We ran optB88-vdW//rev-vdW-DF2 on an adlayer of dmap on Ni/Si-terminated NiSi(010) (axes b < a < c) (1.16 nm² cell, dmap: 1-dimethylamino-2-propoxide) (remark: not checked against measurements; a wider cell binds a lone adsorbate more strongly) and found that its average formation energy per adsorbate at a coverage of 0.9 nm⁻², relative to gas-phase CH4, H2O, NH3 and H2 is 2.19 eV.